First-principles data

intermetallic TaNb₃Pt₈ (No. 71) by r2SCAN → average nearest-neighbor distance around Nb (CN = 10) 2.782 angstrom
intermetallic Ta₃NbPt₈ (No. 71) by r2SCAN → average nearest-neighbor distance around Nb (CN = 10) 2.782 angstrom